Within PET-OMAD-S (machine-learned potential), a Cu-on-Pt substitution (site 3 of 3) in Al3Pt4La2Si [C222] (substitution level 1/12) is found to have a substitutional energy of 1.9 eV. Within r²SCAN, a Sb-on-Fe substitution in FeLa2BaS5 [I4/mcm] (substitution level 1/4) is found to have a substitutional energy of 2.8 eV. Within r2SCAN+SOC, a Zn-on-In substitution (site 1 of 3) in ordered CuIn0.75Al0.25Se2 [P1] (substitution level 1/6) (remark: doubtful: it includes the strain energy of another functional's geometry) is found to have a substitutional energy of 0.1 eV. Within PBEsol, a Si-on-Ga substitution in Sr3Ga3Ge2TaO14 [P321] (substitution level 1/6) is found to have a substitutional energy of -0.9 eV. Within r2SCAN+D3(BJ)-ATM, Zn substituting for B in InAl2BP4 [Amm2] (1 in 4) is found to have a substitutional energy of -1.4 eV. An Ag-on-Rh substitution (site 4 of 5) in Rh10GeAs4 [C2/m] (substitution level 1/30) was studied in PBEsol, where its substitutional energy equals 0.7 eV. O substituting for F in Rb2NbF6 [P-3m1] (1 in 18) was studied in SevenNet-0 (machine-learned potential), where its substitutional energy equals 0.1 eV. Within r2SCAN+rVV10, a Co-on-vanadium substitution in V2MnO4 [I4_1/amd] (substitution level 1/8) (remark: not the ground state; doubtful: the reference from which the result counts may be unsound) is found to have a substitutional energy of 2.7 eV. A Sn-on-Fe substitution in Cu4FeS4 [I-42m] (substitution level 1/4) was studied in HSE06 (remark: doubtful: it includes the strain energy of another functional's geometry), where its substitutional energy equals 1.8 eV. Si substituting for Al (site 1 of 2) in Ga4Al3Sb7 [P1] (1 in 6) was studied in PET-OMat-S (machine-learned potential), where its substitutional energy equals 1.0 eV. Within r²SCAN, a Mg-on-In substitution (12-fold site) in In5FeLa [P4/mmm] (substitution level 1/20) (remark: not the ground state) is found to have a substitutional energy of 0.2 eV. Within PET-OMat-S (machine-learned potential), a Sc-on-Sn substitution in SnGa2CdAs4 [I-42m] (substitution level 1/5) is found to have a substitutional energy of -1.2 eV. A Te-on-Sn substitution in NaCl-type tin selenide (substitution level 1/16) was studied in PBEsol (remark: doubtful), where its substitutional energy equals 1.3 eV. Within r2SCAN-L, a W-on-Nb substitution in BiPd9Nb2 [P4/mmm] (substitution level 1/4) (remark: doubtful: it includes the strain energy of another functional's geometry) is found to have a substitutional energy of 1.9 eV. Within r²SCAN, a Ga-on-Sn substitution in SnGe2Si9 [Cm] (substitution level 1/4) is found to have a substitutional energy of -0.1 eV. A S-on-Cl substitution in VBaO3Cl [Pnma] (substitution level 1/8) was studied in HSE06, where its substitutional energy equals 3.3 eV. A Fe-on-Ru substitution in Ru2SrGeAs [I4mm] (substitution level 1/10) was studied in PBEsol, where its substitutional energy equals 0.5 eV. Cl substituting for S (site 1 of 3) in Y3CuSiS7 [P63] (1 in 28) was studied in PET-OMat-S (machine-learned potential), where its substitutional energy equals 0.0 eV. Within HSE06, an As-on-vanadium substitution in Co3V [Pm-3m] (substitution level 1/8) is found to have a substitutional energy of 0.3 eV. A Pb-on-In substitution (site 1 of 4) in ordered In0.5Ga0.5P0.75As0.25 [Pm] (substitution level 1/8) was studied in r²SCAN, where its substitutional energy equals 1.7 eV. A Rb-on-Ba substitution (12-fold site) in Ba4As [R-3m] (substitution level 1/28) was studied in PET-OMat-S (machine-learned potential), where its substitutional energy equals 0.0 eV. A Se-on-I substitution (site 3 of 3) in Ba4PI5 [P-1] (substitution level 1/15) was studied in HSE06, where its substitutional energy equals 1.1 eV. I substituting for Te (site 5 of 6) in Cd3Zn5Te8 [Pmm2] (1 in 16) was studied in PET-OMat-S (machine-learned potential), where its substitutional energy equals 0.3 eV. A Si-on-As substitution in Ag4BaAs2 [P4_2/mnm] (substitution level 1/8) was studied in PET-OMat-S (machine-learned potential), where its substitutional energy equals 0.8 eV.